Within the study of a defect (r2SCAN+rVV10, against HSE06's band edges), a P substitutional on S in K₆S₄Zn (No. 186) is found to have a defect formation energy (DFE) with EF at the center of the band gap, under defect-favoring growth conditions of 1.37 eV.

Within GGA-PBEsol, Ba₅BiIr₄O₁₈ (No. 1) is found to have a net spin moment of 0.00 μB per atom.